Computed values

Compound	Space group	System	Functional	Shortest chlorine-tantalum distance [Å]	Cl offset from the closest perfect-lattice N position (a vacancy) [Å]
Ta2N	P-31m	Cl trapped at a vacancy of N, the lowest of the inequivalent N sites, Cl next to 6 Ta	DFT (r2SCAN)	2.35	0.00